{"compound": "MgBi2O6", "space_group": "P-31m", "method": "PBEsol", "bulk modulus B [GPa]": 102}